Simulation summary

At the MACE-MPA-0 (machine-learned potential) level, Al2 Ga3 Y1 [P-3m1, #164] shows a bulk modulus K of 73 GPa.

At the PET-OMAD-S+D3(BJ) (machine-learned potential) level, Ga1 In1 S2 Se1 [Cmc21, #36] shows a bulk modulus K of 36 GPa.

At the PET-OMat-S (machine-learned potential) level, Ge1 Sc3 Te2 [C2/c, #15] shows a bulk modulus K of 65 GPa.

According to PET-OMat-S (machine-learned potential), Al2 Ga1 N3 Zr6 [C2/m, #12] has a bulk modulus K of 123 GPa.

At the PET-OMat-S (machine-learned potential) level, Ni7 Pt1 Sn8 [P-3m1, #164] shows a bulk modulus K of 113 GPa.

According to LDA, Au2 In1 Mg3 [P4/mmm, #123] has a bulk modulus K of 75 GPa.

According to PBEsol, Ga1 Mg4 Pt2 Si1 [P-6m2, #187] has a bulk modulus K of 102 GPa.

At the PBEsol level, Ge1 Hf2 Si2 V1 [Cmmm, #65] shows a bulk modulus K of 139 GPa.

According to PET-OMat-S (machine-learned potential), As2 Ga1 In4 Sb3 [Imm2, #44] has a bulk modulus K of 42 GPa.

At the PET-MAD-S 1.6 (machine-learned potential) level, Al1 Ge2 In1 Sr1 [P3m1, #156] shows a bulk modulus K of 51 GPa.

According to HSE06, Ag1 Al1 Te2 [P-4m2, #115] has a bulk modulus K of 46 GPa.

According to PBEsol, I6 Rb2 Re1 [Fm-3m, #225] (remark: not the ground state) has a bulk modulus K of 12 GPa.

According to PBEsol, Cd1 Hg1 Te4 Zn2 [I-4, #82] has a bulk modulus K of 46 GPa.

At the PET-OMat-S (machine-learned potential) level, Au1 Sr1 Zn3 [I4mm, #107] shows a bulk modulus K of 55 GPa.

According to PBEsol, Al3 La3 Si1 [Imm2, #44] has a bulk modulus K of 57 GPa.

At the PBEsol level, Al4 La1 Y5 [P4/mmm, #123] shows a bulk modulus K of 53 GPa.

At the PBEsol level, Hg3PbTe4 [Pm-3m] shows a bulk modulus K of 53 GPa.

At the PBEsol level, Al4 Ni1 Pt3 [P4/mmm, #123] shows a bulk modulus K of 194 GPa.

At the PBEsol level, Co1 Ir1 Sc1 Sn1 [F-43m, #216] shows a bulk modulus K of 175 GPa.

At the MACE-MPA-0 (machine-learned potential) level, Ba2 Co1 N2 [C2/m, #12] shows a bulk modulus K of 33 GPa.

According to PET-OMAD-S (machine-learned potential), Cd2 Mg1 S6 Zn3 [Pm, #6] has a bulk modulus K of 66 GPa.

According to HSE06, MgRh4In3 [I4/mmm] has a bulk modulus K of 163 GPa.

According to PET-OMAD-S (machine-learned potential), Ga2 Rh1 Sc3 [P4/mmm, #123] has a bulk modulus K of 96 GPa.

At the PET-MAD-S 1.6 (machine-learned potential) level, Bi1 Cd1 Sb1 Sn1 [I212121, #24] shows a bulk modulus K of 39 GPa.

At the PET-OMAD-S+D3(BJ) (machine-learned potential) level, Al1 Ga1 In4 Se6 [Cm, #8] shows a bulk modulus K of 36 GPa.

According to HSE06+D3, F2 N1 P1 [Cmc21, #36] has a bulk modulus K of 15 GPa.

According to PBEsol, In3 La3 Ni1 Pt2 [P-62m, #189] has a bulk modulus K of 91 GPa.

According to rVV10, Zr3S5Te [P31m] has a bulk modulus K of 33 GPa.

At the LDA level, Cs2 K2 Sb2 Zn1 [R-3m, #166] shows a bulk modulus K of 16 GPa.

At the HSE06+D3(BJ) level, Zr3S3Se2Te [P3m1] shows a bulk modulus K of 43 GPa.

At the PET-OMat-S (machine-learned potential) level, Ca1 Ga6 Pd4 [P-6m2, #187] shows a bulk modulus K of 94 GPa.

According to MACE-MPA-0 (machine-learned potential), Ca2 O2 S2 Sn1 [Pbam, #55] has a bulk modulus K of 74 GPa.